{"compound": "ullmannite-type IrSbSe", "space_group": "P213", "method": "SCAN", "calculated density [g/cm3]": 11.00, "lab value": "density = 11.04 g/cm³ (pyrite type, 298 K, ordered, X-ray density)"}
{"compound": "MgRhGe", "space_group": "P4/nmm", "method": "r2SCAN", "bulk modulus B_0 [GPa]": 107}
{"compound": "Bi4Ru3IrO14(20-25) slab", "space_group": "R-3m", "method": "r2SCAN", "γ_surf [J/m2]": 1.03}
{"compound": "Mo2C8O2NCl4", "space_group": "Amm2", "method": "r²SCAN+rVV10", "remark": "the magnetic order is undecided", "magnetic moment [Bohr magnetons per atom]": 0.02}
{"compound": "DyZrPb", "space_group": "P4/nmm", "method": "r²SCAN, from the optical spectrum", "plasma frequency of the Drude term [eV]": 2.74}
{"compound": "TcGe", "space_group": "P213", "method": "r2SCAN", "calculated density [g/cm3]": 9.76, "decomposition energy (negative if stable) [meV atom⁻¹]": 14, "atomisation energy per atom [eV atom⁻¹]": 5.22, "total density of states (TDOS) at E_F [per eV per atom]": 0.76}
{"compound": "Al2SnSe", "space_group": "I-42d", "method": "r2SCAN", "magnetic moment [Bohr magnetons per atom]": 0.00}
{"compound": "mercurous tungstate", "space_group": "P21/c", "method": "HSE06", "V/N [Å³/atom]": 19.8}
{"compound": "Al2SiO5", "space_group": "I41/amd", "system": "temperature: 300", "method": "Boltzmann equation in r²SCAN", "isotropic average of the lattice thermal conductivity tensor at 300 K (Boltzmann transport, r2SCAN meta-GGA) [W/mK]": 18.84, "lowest directional κ_L at 300 K (r2SCAN) [W/mK]": 9.40, "κ_ph anisotropy ratio (max/min, 300 K, r2SCAN-BTE)": 2.52, "mean ratio of phonon line width to phonon frequency at 300 K (DFT-BTE, r2SCAN) [%]": 1.60, "off-diagonal share of the lattice thermal conductivity at 300 K from r2SCAN Boltzmann transport [%]": 5.49, "lab value": "Al2SiO5 (sillimanite, Pnma): thermal conductivity = 9.1 W/(m K) (293 K)"}
{"compound": "TaCu3", "space_group": "P4/nmm", "method": "r2SCAN", "bulk modulus B_0 [GPa]": 170}
{"compound": "Mg4Pt3H5", "space_group": "I4mm", "method": "r2SCAN", "ΔE_f [eV atom⁻¹]": -0.55}
{"compound": "Pr8YGa", "space_group": "P4/mmm", "method": "PBEsol", "ΔE_f [eV atom⁻¹]": -0.10}
{"compound": "thulium borate", "space_group": "C2/c", "system": "temperature: 300", "method": "r2SCAN", "κ_L,c(300 K) from DFT (r2SCAN) + phonon BTE [W/mK]": 5.95}
{"compound": "NaAg2Be4Al3O10", "space_group": "R-3m", "method": "r2SCAN", "V/N [Å³/atom]": 9.0}
{"compound": "LiBrO3", "space_group": "Pnma", "method": "r2SCAN", "V/N [Å³/atom]": 11.7}
{"compound": "La2CuSbSe5", "space_group": "Ima2", "method": "r²SCAN+rVV10", "V/N [Å³/atom]": 24.1}
{"compound": "Hg11ZnS12", "space_group": "P1", "system": "temperature: 600, bands: hse06, carriers: electrons, doping: 19", "method": "phonons at Γ and the response to a field (r²SCAN)", "ε_static as supplied to AMSET": 26.8, "effective polar phonon frequency in energy units [meV]": 10}
{"compound": "vanadium dioxyfluoride", "space_group": "Pnma", "method": "r²SCAN+rVV10", "calculated density [g/cm3]": 3.60, "decomposition energy (negative if stable) [meV atom⁻¹]": 8, "atomisation energy per atom [eV atom⁻¹]": 5.54}
{"compound": "SiSF8", "space_group": "R3m", "method": "HSE06", "calculated smallest valence-to-conduction band separation at the same k-point [eV]": 7.12}
{"compound": "IrZn5", "space_group": "P3m1", "method": "PBEsol", "ΔE_f [eV atom⁻¹]": -0.18}
{"compound": "aluminum antimonate", "space_group": "I41md", "method": "r2SCAN", "direction-averaged CLTE at 300 K (full QHA with r2SCAN) [ppm/K]": 4.7, "fraction of the positive contribution to thermal expansion canceled by modes with negative Grüneisen parameters at 300 K (r2SCAN) [%]": 1, "phonon thermal conductivity divided by linear expansion coefficient at 300 K from r2SCAN [MW/m]": 6.19}
{"compound": "V9CN8", "space_group": "P-6m2", "method": "r2SCAN", "shear modulus G [GPa]": 254, "elastic modulus (E) [GPa]": 614}
{"compound": "LiRuO3", "space_group": "R3c", "method": "r2SCAN", "max. atomic moment [Bohr magnetons]": 1.27, "magnetization [T]": 0.00, "E(lowest non-FM order) − E(FM) [meV per magnetic atom]": -219}
{"compound": "Ni2Al3Si(100) slab", "space_group": "P-4m2", "system": "NM calculation", "method": "r2SCAN", "γ_surf [J/m2]": 1.71}